First-principles data

Calculations on a neutral niobium-on-yttrium antisite defect (Nb_Y) in YNbMo4 [F-43m] (24-atom supercell) with DFT (PBE) yield a density of electronic states g(E) within roughly 0.4 eV on either side of the Fermi level of 0.725 states/eV per atom.